{"formula": "thermal ALD of CoSi2 on Co/Si-terminated CoSi2(110) from Co(iPr-amd)2, then SiCl4, then H2", "case": "doses: 10 Pa for 2 s then 100 Pa for 10 s then 100 Pa for 10 s, with 5 s purges, iPr-amd: N,N'-diisopropylacetamidinate", "xc": "a mean-field microkinetic model on r2SCAN+rVV10//rev-vdW-DF2 (worse than guessing on published processes)", "remark": "this model missed its lab check; the precursor already loosens a ligand as it lands; the model has no sink for the precursor's carbon, so any that stays limits growth; some by-products' volatility is assumed; the precursor may be bound too weakly, as this method favours another spin; no growth of CoSi2, with solid Si3N4 favoured; that may be false, as this functional puts deposition too far uphill", "net Co growth per cycle (100 °C) [atoms/nm²]": 0.00, "net Si growth per cycle (100 °C) [atoms/nm²]": 0.00, "net Co growth per cycle (200 °C) [atoms/nm²]": 0.00, "net Si growth per cycle (200 °C) [atoms/nm²]": 0.00, "net Co growth per cycle (300 °C) [atoms/nm²]": 0.0071, "net Si growth per cycle (300 °C) [atoms/nm²]": 0.015}
{"formula": "Co(acac)2/HCHO thermal ALD process for Co on Co(0001)", "case": "doses: 10 Pa for 2 s then 100 Pa for 10 s, with 5 s purges, acac: acetylacetonate", "xc": "a mean-field microkinetic model on optB88-vdW//rev-vdW-DF2 (worse than guessing on published processes)", "remark": "this model missed its lab check; the model has no sink for the precursor's carbon, so any that stays limits growth; saturation is unsure, as dense layers rebuild the surface; no growth of Co, with solid C favoured; that may be false, as this functional puts deposition too far uphill; a gap in growth may be false, as a full layer can jam in the model", "net Co growth per cycle (300 °C) [atoms/nm²]": 0.00}
{"formula": "thermal atomic layer deposition of CoSi on Co/Si-terminated CoSi(100), first dose [Co(iPr-amd)2], second dose Si3H8", "case": "doses: 10 Pa for 2 s then 100 Pa for 10 s, with 5 s purges, iPr-amd: N,N'-diisopropylacetamidinate", "xc": "a mean-field microkinetic model on rev-vdW-DF2 (worse than guessing on published processes)", "remark": "this model missed its lab check; growth from the precursor alone may be false; the precursor already loosens a ligand as it lands; the model has no sink for the precursor's carbon, so any that stays limits growth; unlimited, CVD-like growth from an endless supply of gas, off the film's composition, with solid C favoured", "net Co growth per cycle (400 °C) [atoms/nm²]": 0.67, "net Si growth per cycle (400 °C) [atoms/nm²]": 1.4}